## ordered Rb0.5Li1.5S (C2/m)
HSE06 results
calculated E$_g$ (direct): 4.14 eV
calculated SOC-corrected band gap: 4.14 eV

## CsZnVCl6 (C2)
r2SCAN+U+rVV10 results
calculated E$_g$ (direct): 1.59 eV